Computed values

compound & symmetry & functional & result \\
\hline
Ta3W2Ru & P3m1 & PBEsol & resistivity times mean free path, ρλ (in the basal plane) 10.98 10⁻¹⁶ Ω m²; resistivity times mean free path, ρλ (along c) 11.80 10⁻¹⁶ Ω m²; Poisson's ratio (Hill average) 0.309; longitudinal speed of sound in a polycrystal 4.940 km/s; transverse speed of sound in a polycrystal 2.596 km/s; elastic Debye temperature 342.0 K \\
CdGa$_{2}$ & I4$_{1}$/amd & SCAN+rVV10 & density of states within about 0.4 eV of the Fermi level 0.373 states/eV per atom \\